Simulation summary

| Formula | System | Method | Remark | Core-level C 1s binding-energy shift (relative to C bonded to H, N and C in gaseous pyridine) [eV] |
|---|---|---|---|---|
| non-crystalline SiO2 carrying 4.1 OH per nm² of surface | C atom (in a molecule with no bond to the surface; bonded to H, N and C; one of 2 alike) of intact adsorbed pyridine, areal coverage of 0.69 per square nanometer | HSE06 ΔSCF on r2SCAN+rVV10 geometries | not checked against measurements; one small patch, and a learned potential made the glass; the surface is metastable, as it has a lower form | -0.03 |